Simulation summary

Q: What does band alignment in G0W0 (on r2SCAN's bands) give for the (001) surface of AlTaO4 in C2/m?
A: The IP (G0W0) is 8.95 eV and the depth of the G0W0 conduction band minimum below the vacuum level at the most stable surface is 2.19 eV.